Simulation summary

With PET-OMAD-S (machine-learned potential), we obtain for tetragonal LiBi (P4/mmm, tetragonal) a shear modulus (Hill average) of 15.05 GPa, a Young's modulus (Hill average) of 39.86 GPa, an elastic constant C11 of 93.24 GPa, an elastic constant C12 of 13.47 GPa, an elastic constant C13 of 20.66 GPa and an elastic constant C33 of 52.97 GPa. With DFT (PBEsol), we obtain for α-NaFeO2-type KBiS2 a shear modulus (Hill average) of 24.56 GPa, a Young's modulus (Hill average) of 61.61 GPa, an elastic constant C11 of 80.94 GPa, an elastic constant C12 of 22.66 GPa and an elastic constant C13 of 26.44 GPa. Calculations on tetragonal CaRu2Ge2 (I4/mmm, tetragonal) with PET-OMAD-S (machine-learned potential) yield a shear modulus (Hill average) of 51.26 GPa, a Young's modulus (Hill average) of 132.9 GPa, an elastic constant C11 of 183.6 GPa, an elastic constant C12 of 61.49 GPa, an elastic constant C13 of 84.50 GPa and an elastic constant C33 of 151.7 GPa. With PET-OMAD-S (machine-learned potential), we obtain for trigonal HgZn2S2Te (P3m1, trigonal) a shear modulus (Hill average) of 20.95 GPa, a Young's modulus (Hill average) of 56.21 GPa, an elastic constant C11 of 90.18 GPa, an elastic constant C12 of 43.09 GPa, an elastic constant C13 of 39.77 GPa and an elastic constant C33 of 106.5 GPa.